1. reaction of [B(OH)4]⁻ with H2O2 in water to give [B(OH)3(OOH)]⁻ and H2O, un-ionized molecules at 1 M in pure water, without explicit solvation: LC-ωPBE-D3(BJ)/SMD//B3LYP-D4 (remark: checked against only a few measurements) Gibbs energy of reaction at 25 °C -10.7 kJ/mol
2. aq. reaction producing SiH2(OH)(GeH3) + GeH4 from H2O + SiH2(GeH3)2, un-ionized molecules at 1 M in pure water, without explicit solvation: ωB97M-V/SMD//B3LYP-D4 (remark: checked against only a few measurements) Gibbs energy of reaction at 25 °C -59.7 kJ/mol, electronic energy of reaction -42.2 kJ/mol
3. aqueous process that converts H2O2 + In(OH)2(OIn(OH)2(H2O))(H2O) to In(OH)2(OOH)(H2O) + In(OH)3(H2O), un-ionized molecules at 1 M in pure water, without explicit solvation: PBE0-D3(BJ)/SMD//B3LYP-D4 (remark: checked against only a few measurements) Gibbs energy of reaction at 25 °C 47.5 kJ/mol
4. reaction of [SiH2(OH)(BH3)]⁻ with HF in water to give [BH4]⁻ and SiH2F(OH), un-ionized molecules at 1 M in pure water, without explicit solvation: DLPNO-CCSD(T)/CBS//B3LYP-D4 plus ωB97M-V/SMD solvation (remark: ωB97M-V favors borates' fluorination far too much, to judge by measurements; the continuum hydrates HF too weakly; continuum solvation is poor at so high a charge) Gibbs energy of reaction at 25 °C -134.0 kJ/mol
5. aqueous reaction HOOCCOOH + Zn(OH)(OGa(OH)2(H2O))(H2O)2 → Zn(OH)(OC(O)(C(O)(OH)))(H2O)2 + Ga(OH)3(H2O), un-ionized molecules at 1 M in pure water, without explicit solvation: LC-ωPBE-D3(BJ)/SMD//B3LYP-D4 (remark: checked against only a few measurements) Gibbs energy of reaction at 25 °C -7.9 kJ/mol
6. reaction of Si(OH)3(OSi(OH)3) with NH3 in water to yield Si(OH)3(NH2) and Si(OH)4, un-ionized molecules at 1 M in pure water, without explicit solvation: LC-ωPBE-D3(BJ)/SMD//B3LYP-D4 (remark: checked against only a few measurements) Gibbs energy of reaction at 25 °C 43.0 kJ/mol
7. aq. reaction producing HCl + Ge(OH)4 from H2O + GeCl(OH)3, un-ionized molecules at 1 M in pure water, without explicit solvation: ωB97M-V/SMD//B3LYP-D4 (remark: checked against only a few measurements) Gibbs energy of reaction at 25 °C 26.3 kJ/mol, electronic energy of reaction 39.6 kJ/mol
8. aq. reaction producing HF + Ge(OH)4 from H2O + GeF(OH)3, un-ionized molecules at 1 M in pure water, without explicit solvation: ωB97M-V/SMD//B3LYP-D4 (remark: checked against only a few measurements; the continuum hydrates HF too weakly) Gibbs energy of reaction at 25 °C 21.9 kJ/mol, electronic energy of reaction 28.1 kJ/mol
9. aq. reaction producing GeF(OH)2(OOH) + SiH3(OH) from H2O2 + GeF(OH)2(OSiH3), un-ionized molecules at 1 M in pure water, without explicit solvation: PBE0-D3(BJ)/SMD//B3LYP-D4 (remark: checked against only a few measurements) Gibbs energy of reaction at 25 °C 23.7 kJ/mol
10. aq. reaction producing H2O + GaCl2(OAsH2)(H2O) from H2O2 + GaCl2(AsH2)(H2O), un-ionized molecules at 1 M in pure water, without explicit solvation: PBE0-D3(BJ)/SMD//B3LYP-D4 (remark: checked against only a few measurements) Gibbs energy of reaction at 25 °C -294.5 kJ/mol
11. aq. reaction producing CH3COOH + GeHF(OH)(SiH3) from CH3C(O)OOH + GeH2F(SiH3), un-ionized molecules at 1 M in pure water, without explicit solvation: ωB97M-V/SMD//B3LYP-D4 (remark: checked against only a few measurements) Gibbs energy of reaction at 25 °C -381.0 kJ/mol, electronic energy of reaction -387.5 kJ/mol
12. aq. reaction producing SiHF2(GeH3) + H2 from HF + SiH2F(GeH3), un-ionized molecules at 1 M in pure water, without explicit solvation: LC-ωPBE-D3(BJ)/SMD//B3LYP-D4 (remark: checked against only a few measurements; the continuum hydrates HF too weakly) Gibbs energy of reaction at 25 °C -104.2 kJ/mol